Relaxed structures from a DFT study of a free-standing 0.76 nm thick (111) film of CoSi (P213); 12 atomic layers, unlike faces with the top one Co-terminated and cut 0.71 Å above the next Si layer, with 3 Cl atoms/nm² adsorbed in an ordered layer on the top face

They can include metastable forms, forms that only their symmetry keeps from distorting, and reference structures, such as a clean host or a free molecule. Many lattices were held, and may come from another functional.

A film (1 Cl, 12 Co and 12 Si atoms), relaxed in PBEsol:
25
Lattice="6.1989 0 0 3.0995 5.3684 0 0 0 22.4" pbc="T T F"
Si 6.199 3.587 7.582
Co 2.495 0.394 8.445
Co 4.614 1.974 8.443
Co 2.186 3.02 8.444
Si 6.751 1.466 8.944
Si 4.085 4.166 8.947
Si 7.758 5.125 8.947
Co 6.196 3.585 9.898
Si 3.097 1.797 10.091
Co 1.541 0.123 10.854
Co 5.324 1.289 10.851
Co 2.422 3.982 10.853
Si 7.173 2.346 11.638
Si 4.629 3.361 11.638
Si 6.78 5.056 11.638
Co 3.094 1.799 12.325
Si 6.192 0.01 12.502
Co 5.532 2.277 13.457
Co 7.659 3.675 13.458
Co 5.385 4.82 13.458
Si 4.105 0.698 14.228
Si 1.623 1.476 14.225
Si 3.545 3.234 14.226
Co 6.19 0.012 14.597
Cl 6.196 3.6 15.275

A film (1 Cl, 12 Co and 12 Si atoms), relaxed in PBEsol:
25
Lattice="6.1989 0 0 3.0995 5.3685 0 0 0 22.4" pbc="T T F"
Si 6.202 3.621 7.58
Co 2.5 0.437 8.458
Co 4.618 2.006 8.464
Co 2.201 3.056 8.467
Si 6.759 1.505 8.963
Si 4.095 4.204 8.961
Si 7.765 5.16 8.963
Co 6.207 3.628 9.892
Si 3.108 1.83 10.125
Co 1.553 0.161 10.849
Co 5.337 1.32 10.853
Co 2.44 4.021 10.862
Si 7.183 2.394 11.645
Si 4.644 3.397 11.655
Si 6.793 5.082 11.659
Co 3.109 1.828 12.367
Si 6.23 0.056 12.562
Co 5.528 2.201 13.377
Co 7.814 3.73 13.401
Co 5.328 4.939 13.393
Si 4.132 0.51 14.166
Si 1.454 1.631 14.209
Si 3.755 3.329 14.194
Co 3.103 5.354 14.773
Cl 1.165 1.05 16.374

A film (1 Cl, 12 Co and 12 Si atoms), relaxed in PBEsol:
25
Lattice="6.1989 0 0 3.0995 5.3684 0 0 0 22.4" pbc="T T F"
Si 6.197 3.589 7.542
Co 2.495 0.408 8.445
Co 4.601 1.971 8.443
Co 2.194 3.013 8.444
Si 6.745 1.469 8.92
Si 4.088 4.17 8.923
Si 7.757 5.121 8.922
Co 6.195 3.586 9.865
Si 3.097 1.798 10.126
Co 1.542 0.127 10.818
Co 5.32 1.288 10.817
Co 2.425 3.979 10.818
Si 7.173 2.355 11.623
Si 4.637 3.356 11.624
Si 6.771 5.051 11.625
Co 3.094 1.799 12.422
Si 6.194 0.008 12.476
Co 5.522 2.249 13.404
Co 7.688 3.68 13.405
Co 5.362 4.838 13.408
Si 4.111 0.513 14.203
Si 1.465 1.558 14.206
Si 3.692 3.318 14.224
Co 6.19 0.009 14.584
Cl 3.115 1.83 16.171

A film (1 Cl, 12 Co and 12 Si atoms), relaxed in PBEsol:
25
Lattice="6.1989 0 0 3.0995 5.3685 0 0 0 22.4" pbc="T T F"
Si 6.192 3.62 7.554
Co 2.491 0.44 8.455
Co 4.597 2.004 8.456
Co 2.191 3.047 8.454
Si 6.741 1.503 8.933
Si 4.084 4.204 8.935
Si 7.753 5.154 8.93
Co 6.195 3.62 9.875
Si 3.093 1.833 10.137
Co 1.543 0.161 10.828
Co 5.317 1.322 10.83
Co 2.427 4.015 10.824
Si 7.173 2.38 11.631
Si 4.646 3.387 11.64
Si 6.774 5.089 11.627
Co 3.093 1.84 12.43
Si 6.202 0.049 12.488
Co 5.537 2.273 13.444
Co 7.687 3.704 13.379
Co 5.362 4.888 13.412
Si 4.132 0.523 14.164
Si 3.711 3.377 14.156
Si 1.494 1.612 14.335
Co 6.194 0.039 14.596
Cl 2.527 1.897 16.279

A film (1 Cl, 12 Co and 12 Si atoms), relaxed in r2SCAN:
25
Lattice="6.1989 0 0 3.0995 5.3685 0 0 0 22.4" pbc="T T F"
Si 6.134 3.559 7.557
Co 2.424 0.377 8.44
Co 4.546 1.935 8.442
Co 2.135 2.994 8.435
Si 6.685 1.441 8.932
Si 4.027 4.139 8.932
Si 7.693 5.093 8.928
Co 6.138 3.557 9.865
Si 3.033 1.77 10.102
Co 1.481 0.096 10.823
Co 5.262 1.26 10.833
Co 2.361 3.949 10.822
Si 7.1 2.322 11.636
Si 4.581 3.335 11.62
Si 6.725 5.026 11.63
Co 3.029 1.775 12.337
Si 9.232 5.327 12.534
Co 5.231 4.884 13.341
Co 5.411 2.104 13.368
Co 7.735 3.668 13.361
Si 1.36 1.558 14.122
Si 4.007 0.448 14.158
Si 3.7 3.324 14.174
Co 6.084 0.026 14.758
Cl 3.366 3.827 16.353

A film (1 Cl, 12 Co and 12 Si atoms, net moment 9 μB), relaxed in r2SCAN:
25
Lattice="6.1989 0 0 3.0995 5.3685 0 0 0 22.4" pbc="T T F"
Si 6.136 3.555 7.503
Co 2.421 0.374 8.403
Co 4.555 1.931 8.415
Co 2.131 3.002 8.413
Si 4.022 4.152 8.844
Si 6.676 1.43 8.868
Si 7.707 5.091 8.855
Co 6.132 3.561 9.863
Si 3.031 1.771 10.046
Co 1.45 0.089 10.826
Co 5.268 1.258 10.868
Co 2.35 3.97 10.862
Si 7.103 2.323 11.616
Si 4.582 3.344 11.618
Si 6.708 5.022 11.617
Co 3.033 1.774 12.288
Si 9.236 5.34 12.554
Co 5.45 2.179 13.433
Co 7.662 3.642 13.436
Co 5.263 4.853 13.351
Si 3.969 0.488 14.237
Si 1.426 1.496 14.16
Si 3.673 3.316 14.259
Co 6.043 0.024 14.747
Cl 3.451 3.812 16.422

A film (1 Cl, 12 Co and 12 Si atoms), relaxed in PBEsol:
25
Lattice="6.1989 0 0 3.0995 5.3684 0 0 0 22.4" pbc="T T F"
Si 6.199 3.587 7.587
Co 2.488 0.396 8.461
Co 4.619 1.968 8.461
Co 2.193 3.027 8.461
Si 6.755 1.47 8.972
Si 4.089 4.164 8.972
Si 7.755 5.126 8.972
Co 6.199 3.587 9.898
Si 3.1 1.797 10.11
Co 1.542 0.125 10.861
Co 5.327 1.284 10.861
Co 2.431 3.983 10.861
Si 7.172 2.348 11.657
Si 4.641 3.364 11.657
Si 6.786 5.048 11.657
Co 3.1 1.797 12.332
Si 6.199 0.008 12.585
Co 5.488 2.143 13.381
Co 7.806 3.693 13.381
Co 5.304 4.924 13.381
Si 4.11 0.472 14.175
Si 1.448 1.585 14.175
Si 3.742 3.334 14.175
Co 6.199 0.008 14.878
Cl 6.199 0.008 16.965

A film (1 Cl, 12 Co and 12 Si atoms), relaxed in r2SCAN:
25
Lattice="6.1989 0 0 3.0995 5.3684 0 0 0 22.4" pbc="T T F"
Si 6.199 3.587 7.589
Co 2.483 0.403 8.466
Co 4.616 1.959 8.466
Co 2.202 3.029 8.466
Si 6.752 1.473 8.964
Si 4.094 4.165 8.964
Si 7.753 5.121 8.964
Co 6.199 3.587 9.898
Si 3.1 1.797 10.118
Co 1.547 0.127 10.861
Co 5.323 1.287 10.861
Co 2.43 3.977 10.861
Si 7.166 2.345 11.659
Si 4.641 3.37 11.659
Si 6.791 5.045 11.659
Co 3.1 1.797 12.336
Si 6.199 0.008 12.585
Co 5.474 2.135 13.377
Co 7.82 3.684 13.377
Co 5.305 4.941 13.377
Si 4.12 0.455 14.164
Si 1.428 1.585 14.164
Si 3.753 3.352 14.164
Co 6.199 0.008 14.889
Cl 6.199 0.008 16.99

A film (1 Cl, 12 Co and 12 Si atoms, net moment 7 μB), relaxed in r2SCAN:
25
Lattice="6.1989 0 0 3.0995 5.3684 0 0 0 22.4" pbc="T T F"
Si 6.199 3.587 7.539
Co 2.481 0.397 8.438
Co 4.622 1.961 8.438
Co 2.197 3.033 8.438
Si 6.745 1.462 8.905
Si 4.087 4.177 8.905
Si 7.767 5.121 8.905
Co 6.199 3.587 9.899
Si 3.1 1.797 10.061
Co 1.522 0.105 10.871
Co 5.355 1.277 10.871
Co 2.423 4.01 10.871
Si 7.163 2.362 11.674
Si 4.658 3.364 11.674
Si 6.778 5.033 11.674
Co 3.1 1.797 12.267
Si 6.199 0.008 12.636
Co 5.472 2.097 13.402
Co 7.854 3.701 13.402
Co 5.273 4.962 13.402
Si 4.097 0.459 14.154
Si 1.442 1.602 14.154
Si 3.76 3.33 14.154
Co 6.199 0.008 15.026
Cl 6.199 0.008 17.117
